[HSE] Mg3Rh2Zn4 intermetallic (space group #12), (001) facet, thickness t = 7.7 Å: work function Φ = 3.18 eV
[r²SCAN] nickel silver sulfide Ni4AgS8 (space group #216), (001) facet, thickness t = 9.6 Å: work function Φ = 5.64 eV
[GGA-PBEsol] tungsten arsenide WAs2 (space group #12), (010) facet, thickness t = 9.9 Å: work function Φ = 4.81 eV
[GGA-PBEsol] Ta8V intermetallic (space group #139), (100) facet, thickness t = 9.7 Å: work function Φ = 3.95 eV
[r²SCAN] CaPtAl intermetallic, slab model of the (100) surface, thickness ~7 Å, Si replacing the outermost Al atoms: work function Φ = 4.07 eV
[LDA] Sc6Zn5Sn (space group Cmmm), (010) surface, 14.2 Å film: work function Φ = 3.86 eV
[HSE] Y2ZnIn intermetallic (space group #225), (110) facet, thickness t = 12.8 Å: work function Φ = 3.75 eV
[HISS] L12 MnNi3 (space group #221), (311) facet, thickness t = 6.3 Å: work function Φ = 3.93 eV
[HSE] MnFe3Co intermetallic (space group #8), (010) facet, thickness t = 5.9 Å (remark: doubtful): work function Φ = 4.75 eV
[HSE12s] La3Pt3Ni intermetallic (space group #44), (100) facet, thickness t = 10.1 Å: work function Φ = 3.34 eV
[PBEsol+SOC] L21 GdCu2In, (110) facet, thickness t = 9.3 Å: work function Φ = 3.49 eV
[HSE] Fe3Ir intermetallic (space group #59), (100) facet, thickness t = 8.0 Å (remark: doubtful: the result may owe much to the strain of another method's geometry): work function Φ = 4.83 eV
[HSE] indium bismuth telluride InBiTe (space group #62), (010) facet, thickness t = 4.4 Å: work function Φ = 5.03 eV
[r²SCAN+SOC] Zr6GeBi2 (space group #189), (10-10) facet, thickness t = 19.8 Å: work function Φ = 3.72 eV
[r²SCAN] TaW6 intermetallic (space group #148), (10-10) facet, thickness t = 3.4 Å: work function Φ = 4.64 eV
[LDA] SnSi4C (space group Imm2), (100) surface, 5.4 Å film: work function Φ = 5.01 eV